half-Heusler PdScSb / r2SCAN / ρ_calc 7.11 g/cm^3 / energy above the convex hull of competing phases -202 meV per atom / cohesive energy per atom 4.69 eV/atom
tetragonal Cd₂MgTe₃ [I4̄m2] / r2SCAN+rVV10 / ρ_calc 5.11 g/cm^3 / energy above the convex hull of competing phases 1 meV per atom / cohesive energy per atom 2.67 eV/atom
tetragonal MoWSi₄ [P4/mmm] / r2SCAN / ρ_calc 8.11 g/cm^3 / energy above the convex hull of competing phases 0 meV per atom / cohesive energy per atom 5.77 eV/atom / density of states at the Fermi level 0.07 per eV per atom
FeCo5 [P-3m1] / r2SCAN / ρ_calc 8.73 g/cm^3 / energy above the convex hull of competing phases 9 meV per atom / cohesive energy per atom 4.78 eV/atom / density of states at the Fermi level 0.77 per eV per atom
hexagonal SnRhTh [P6̄2m] / r2SCAN / ρ_calc 11.13 g/cm^3 / energy above the convex hull of competing phases -113 meV per atom / cohesive energy per atom 5.86 eV/atom / density of states at the Fermi level 0.22 per eV per atom
triclinic Mo₁₀Ag₆O₃₃ [P1̄] / r2SCAN / ρ_calc 5.44 g/cm^3 / energy above the convex hull of competing phases 15 meV per atom / cohesive energy per atom 5.15 eV/atom; vs experiment: density 5.26 g/cm³ (single crystal, X-ray density)
hexagonal Mo₃Mn₂O₈ [P6₃mc] / r2SCAN+U / ρ_calc 5.82 g/cm^3 / energy above the convex hull of competing phases 72 meV per atom; vs experiment: density 5.75 g/cm³ (pycnometry)
cubic YB₆ (yttrium hexaboride) [Pm3̄m] / r2SCAN+rVV10 / ρ_calc 3.75 g/cm^3 / energy above the convex hull of competing phases 21 meV per atom / cohesive energy per atom 6.49 eV/atom / density of states at the Fermi level 0.11 per eV per atom; vs experiment: density 3.7 g/cm³
Mg2CdO3 [Immm] / r2SCAN / ρ_calc 5.41 g/cm^3 / energy above the convex hull of competing phases 84 meV per atom / cohesive energy per atom 4.49 eV/atom
Sc15CrC8 [P3m1] / r2SCAN / ρ_calc 3.22 g/cm^3 / energy above the convex hull of competing phases 59 meV per atom / cohesive energy per atom 5.71 eV/atom / density of states at the Fermi level 0.35 per eV per atom
Cu2ZnSiO4 [Pc] / r2SCAN / ρ_calc 5.29 g/cm^3 / energy above the convex hull of competing phases 148 meV per atom / cohesive energy per atom 4.76 eV/atom
monoclinic MoSn₇Ag₁₆Se₁₆S₈ [Pm] / r2SCAN+rVV10 / ρ_calc 5.59 g/cm^3 / energy above the convex hull of competing phases 82 meV per atom / cohesive energy per atom 3.35 eV/atom
monoclinic Al₃₆Co₁₂C [Cm], no spin / r2SCAN / ρ_calc 4.13 g/cm^3 / cohesive energy per atom 4.26 eV/atom / density of states at the Fermi level 0.243 per eV per atom
monoclinic Pt₂LaLi₃ [C2/m] / r2SCAN / ρ_calc 8.28 g/cm^3 / energy above the convex hull of competing phases 16 meV per atom / cohesive energy per atom 4.04 eV/atom / density of states at the Fermi level 0.39 per eV per atom
Nb16C [P4/mmm], no spin / r2SCAN / ρ_calc 8.36 g/cm^3 / cohesive energy per atom 6.54 eV/atom / density of states at the Fermi level 1.218 per eV per atom
orthorhombic Ag₃PS₄ (silver thiophosphate) [Pmn2₁] / r2SCAN / ρ_calc 4.67 g/cm^3 / energy above the convex hull of competing phases -21 meV per atom / cohesive energy per atom 3.23 eV/atom